Calculated properties

crystal & case & functional & remark & net Mo growth per cycle (100 °C) [atoms/nm²] \\
\hline
thermal ALD of Mo on Mo(110) from MoOCl4, then CO & doses: 10 Pa for 2 s then 100 Pa for 10 s, with 5 s purges & a mean-field microkinetic model on rev-vdW-DF2 (worse than guessing on published processes) & this model missed its lab check; saturation is unsure, as dense layers rebuild the surface; no growth of Mo, with solid MoCl2 favoured; that may be false, as this functional puts deposition too far uphill; not yet steady & 0.00 \\